* rhombohedral InAl3O6 (space group R3): DFT (PBE) electron band mass 0.35 m₀
* hexagonal In2GaAlS6 (space group P-6m2): PW91 direction-averaged hole mass m_h (harmonic mean) 0.824 m₀
* monoclinic Ti3MoSi3Ge (space group Pm), under uniaxial strain of -1% in the [100] direction: DFT (PBEsol) (remark: doubtful: it relaxed to a cell whose proportions differ from the given one's by over 8%) mean atomic volume 14 A^3/atom
* monoclinic CoPt3Si4 (space group Pm), +1.5% (001) biaxial strain: AM05 calculated band gap 0.0 eV
* CuZr (space group Pm-3m), -0.8% uniaxial strain along [110]: MACE-MPA-0 (machine-learned potential) mean atomic volume 17 A^3/atom
* Ge3C2S2 (space group P3), +3% biaxial strain in the (0001) plane: LAK (remark: doubtful: the gap is so narrow that the bands may be crossed or inverted) calculated band gap 0.1 eV
* monoclinic HfZrO4 (space group Pc): r2SCAN meta-GGA direction-averaged hole mass m_h (harmonic mean) 1.828 m₀
* BaInBi (space group I41md): DFT (PBEsol) mean atomic volume 37 A^3/atom